1. 3C-silicon carbide [F-43m], fluorine at an interstitial site (Fᵢ), q = +1, n_def = 1 × 10²⁰ cm⁻³, no scattering by free carriers: PBEsol (partly with r2SCAN force constants) + T-matrix and Boltzmann transport (remark: the same calculation in r2SCAN missed its lab check on dopants that give free carriers; the defect's scattering is probably a little low; may not be converged in the phonon mesh; from a small supercell, whose images affect the defect strongly; rough, as an atom is too loosely held to be harmonic) κL (300 K, massless defect, IFC perturbation only) 312 W/(m K)
2. rhombohedral ZnInGaO₄ (indium gallium zinc oxide) [R3m], lanthanum substituting for indium (LaIn), ordered structural model, uncharged defect, orientation-averaged: r2SCAN + T-matrix and Boltzmann transport (remark: this method missed its lab check; the real, disordered material conducts heat much less well) lattice contribution to the thermal conductivity at room temperature with 1 × 10¹⁷ defects per cm³ 24.8 W/(m K), lattice component of the thermal conductivity at room temperature with 1 × 10¹⁸ defects per cm³ 24.7 W/(m K), phonon contribution to the thermal conductivity at room temperature with 1 × 10¹⁹ defects per cm³ 24.3 W/(m K), phononic thermal conductivity at room temperature with 1 × 10²⁰ defects per cubic centimeter 22.0 W/(m K), phonon thermal conductivity at room temperature and a defect density of 1 × 10²¹ cm⁻³ 15.0 W/(m K)